Simulation summary

Crystal  Symmetry  System  Functional  Remark  Decohesion stress at 0.25 Å opening without atomic relaxation [GPa]  Decohesion stress at 0.45 Å opening without atomic relaxation [GPa]  Decohesion stress at 0.58 Å opening without atomic relaxation [GPa]  Decohesion stress at 0.65 Å opening without atomic relaxation [GPa]  Decohesion stress at 0.9 Å opening without atomic relaxation [GPa]  Decohesion stress at 1.4 Å opening without atomic relaxation [GPa]
Cu  Fm-3m  cleavage through a sheet of Bi on Cu sites in the (111) plane, 18.09 Bi per nm² or 1 per primitive cell of the plane, neutral cell, cut between atomic planes 2.06 Å apart  r2SCAN  the guests by themselves already part the crystal  4.22  5.19  5.35  5.30  4.77  3.52